{"formula": "ScMgPt5Si2", "sg": "P4/mmm", "xc": "DFT-r2SCAN", "reflectance (450 nm) [%]": 53, "reflectance (550 nm) [%]": 64, "reflectance (633 nm) [%]": 70, "reflectance (650 nm) [%]": 70}
{"formula": "Mg4AuIn3", "sg": "P4/mmm", "xc": "DFT-r2SCAN", "reflectance (450 nm) [%]": 76, "reflectance (550 nm) [%]": 86, "reflectance (633 nm) [%]": 84, "reflectance (650 nm) [%]": 84}
{"formula": "Ca2Ni3ZnP4", "sg": "P-4m2", "xc": "DFT-r2SCAN", "reflectance (450 nm) [%]": 33, "reflectance (550 nm) [%]": 33, "reflectance (633 nm) [%]": 42, "reflectance (650 nm) [%]": 44}
{"formula": "Ca2Cu5Au12", "sg": "R-3m", "xc": "DFT-r2SCAN", "reflectance (450 nm) [%]": 48, "reflectance (550 nm) [%]": 58, "reflectance (633 nm) [%]": 72, "reflectance (650 nm) [%]": 74}
{"formula": "Sn2PSe", "sg": "R-3m", "xc": "DFT-r2SCAN", "reflectance (450 nm) [%]": 66, "reflectance (550 nm) [%]": 69, "reflectance (633 nm) [%]": 63, "reflectance (650 nm) [%]": 63}
{"formula": "Y3Pt3Zn", "sg": "Cmcm", "xc": "DFT-r2SCAN", "reflectance (450 nm) [%]": 43, "reflectance (550 nm) [%]": 56, "reflectance (633 nm) [%]": 61, "reflectance (650 nm) [%]": 61}
{"formula": "Sr2Ga2Sn3", "sg": "Cmcm", "xc": "DFT-r2SCAN", "reflectance (450 nm) [%]": 53, "reflectance (550 nm) [%]": 56, "reflectance (633 nm) [%]": 56, "reflectance (650 nm) [%]": 57}
{"formula": "BaPdSb", "sg": "P6_3/mmc", "xc": "r2SCAN+rVV10", "reflectance (450 nm) [%]": 36, "reflectance (550 nm) [%]": 48, "reflectance (633 nm) [%]": 50, "reflectance (650 nm) [%]": 49}